{"formula": "clean MgO(100)", "case": "surface Mg atom (bonded to 4 O, and to F of the adsorbate; level with the adsorbate-free surface's top heavy atom; one of 3 alike) beside reacted XeF2 (split into Xe (with no bond to the surface) and 2 × F (on Mg)), coverage 0.71 per nm²", "xc": "r2SCAN ΔSCF on r2SCAN+rVV10 geometries", "remark": "its lab check passed, but had no case like this; its calibration, in a metal, may not carry over; other products may be lower", "EB(Mg 2p3/2) (adsorbate-free surface E_vac = 0, calibrated to one experimental line) [eV]": 54.24}